Formula	Space group	Case	Theory	Remark	Result
O-covered NiAl(110) at a coverage of 4.3 O atoms/nm², starting from the clean surface	-	0.92 nm² supercell	r2SCAN+rVV10	from a provisional projection	⟨ICOHP⟩ of intact Ni–Al back bonds, before modification, surface Ni sites taking up 1 added O -1.56 eV; average Ni-Al back-bond ICOHP after surface modification (unbroken bonds, surface Ni with 1 added O) -1.30 eV
BOI⁺ → I⁺ + BO in the gas phase	-	-	ωB97M-V//ωB97X-D3(BJ)	not checked against measurements	0 K dissociation energy 3.03 eV
V5SiB2	I4/mcm	r2SCAN structure	LAK + Boltzmann transport with a constant mean free path	the same calculation in r2SCAN missed its lab check	apparent charge-carrier density from the modulus of the mean Hall constant at 295 K 1.45 ×10²² cm⁻³; Hall mobility per nanometre of carrier mean free path (T = 295 K) 2.56 cm2/V·s
amorphous In-Zn oxide (In:Zn = 1:5)	-	Zn atom (bonded to 4 O; 3.90 Å from the defect) (the higher in coupling of 2 such) at interstitial H (charge -1; as H on metal; nearest metals Zn at 1.6 Å, Zn at 1.7 Å, Zn at 2.4 Å, Zn at 2.6 Å and Zn at 3.1 Å)	LAK on r2SCAN geometries	such values missed their lab check; a learned potential made the glass; usually not the lowest form at this charge	⁶⁷Zn NQCC (C_Q) -16.8 MHz
bare Mo(110) slab	-	C atom (bonded to 3 H and Pt) of intact adsorbed Pt(MeCp)Me3, adsorption density 0.89 nm⁻²	PBEsol ΔSCF on r2SCAN+rVV10 geometries	its lab check passed, but had no case like this; partly dissociated, with a bond stretched by over 18%	C 1s core-level binding energy (CLBE, Fermi-level reference, aligned to one measured peak) 283.50 eV
an adlayer of atomic Ni on Si-terminated NiSi2(111)	-	1.15 nm² cell	rev-vdW-DF2	not checked against measurements; the surface itself rearranges; lies above a mixture of thinner and denser layers in rev-vdW-DF2	mean formation energy per adsorbate at 7.8 per nm², against Ni(s) -0.22 eV; mean formation energy per adsorbate at 10.4 per nm², against Ni(s) -0.26 eV
amorphous AlF₃ model	-	reaction AlBr* + F* + HBr(g) → AlBr2* + HF(g) at a top Al atom (originally bonded to 5 F), 1.39 nm² supercell	ωB97M-V//r2SCAN+rVV10	not checked against measurements; one site of one small amorphous model	reaction energy of the ligand's uptake 0.47 eV
bare TiN(100)	-	surface N atom (bonded to 2 Ti, and to N of the adsorbate; 1.1 Å above the adsorbate-free surface's top heavy atom) beside adsorbed atomic N, coverage 0.86 per nm²	r2SCAN ΔSCF on r2SCAN+rVV10 geometries	its lab check passed, but had no case like this; a bond of the surface opens	N 1s core-level binding energy (CLBE, Fermi-level reference, aligned to one measured peak) 397.09 eV; XPS chemical shift of N 1s from the substrate component -0.13 eV; initial-state term of ΔE_B(N 1s) relative to the substrate line -0.01 eV; N 1s core-level shift from the substrate line (final-state part only) -0.12 eV
Mn segregant at the coincidence interface between Mo(110) and β-Si₃N₄(0001)	-	solute on the most open Mo site, one per 1.05 nm², 15:2 cell match, 19.5° rotation, Si₃N₄ strain 3.6% and 1.5%	r²SCAN	not checked against measurements; an idealized interface, with no sites tried inside the Si3N4	dopant or impurity segregation energy, bulk Mo substitutional site as zero (negative if trapped) -0.51 eV
gaseous W(iPr)Cl5	-	name: pentachloro(isopropyl)tungsten	PBE0-D3(BJ)//ωB97X-D3(BJ)	not checked against measurements	VIE 9.41 eV; AIE (cation rearranges) 7.05 eV; vertical first electron affinity 3.29 eV; electron affinity E(optimized neutral) − E(optimized anion) 3.58 eV; negative-ion vertical detachment energy 3.82 eV
shorted ZrO₂-based FeCAP (Pca21 phase, (111) orientation) with Al(111) electrodes	-	single-domain film of 6 cation layers, sharp interfaces, fcc Al electrodes strained to the film lattice, P relative to cubic fluorite	PBEsol on r2SCAN+rVV10 geometries	not checked against measurements	out-of-plane electric field E_z inside the film (negative if antiparallel to P) 0.7 MV/cm
gaseous bis(cyclopentadienyl)strontium (SrCp2)	-	Sr atom (bonded to 10 C), isolated molecule	RPBE ΔSCF on r2SCAN+rVV10 geometries	its lab check passed, but lacked some of these elements; its calibration, in a metal, may not carry over	Sr 3d5/2 core-electron binding energy (CEBE) relative to vacuum after calibration to a single measured line 139.68 eV